| Formula | Symmetry | System | Method | Remark | Result |
|---|---|---|---|---|---|
| amorphous In-Ga-Zn-O (In:Ga:Zn = 2:1:3) | - | Zn atom (bonded to 4 O; 3.67 Å from the defect) at an O vacancy holding one H (charge -1; as H on metal; the missing O was bonded to 3 In and 1 Zn; nearest metals In at 2.0 Å, In at 2.1 Å, Zn at 2.4 Å, Zn at 3.2 Å and Zn at 3.2 Å) | r2SCAN meta-GGA | not checked against measurements; a learned potential made the glass; it may ionize in a larger cell; metals trap two of the electrons, and in HSE06 such forms are almost never as stable as charge +1; includes a lasting rearrangement of the glass; without the cell's charged background, about 0.2 eV higher per unit of positive charge; with the core hole its sign may differ | initial-state Zn 1s binding-energy shift (relative to its element's mean in the defect-free film) -0.49 eV; initial-state Zn 1s binding-energy shift (relative to the same atom without the defect) -0.57 eV |
| B-Nb2O5 | C2/c | Ir on Nb's site, in the growth that favours it most, with chemical potentials relative to the elements of -0.66 eV for Ir and -7.36 eV for Nb | r2SCAN with HSE06 band edges | not checked against measurements | formation energy with Fermi level at valence band top (charge -2) 6.41 eV; formation energy with Fermi level in mid gap 1.48 eV |